Computed values

- ZrP$_2$S$_6$ (P4$_2$/m): DFT-r2SCAN net magnetic moment μ 0.00 μ_B/atom